Simulation summary

## Cu4Zn3Ga [Im-3m, No. 229]
r2SCAN results
net magnetic moment μ: 0.0 Bohr magnetons per atom

## Bi2SbAs [R3m, No. 160]
r²SCAN+rVV10 results
net magnetic moment μ: 0.0 Bohr magnetons per atom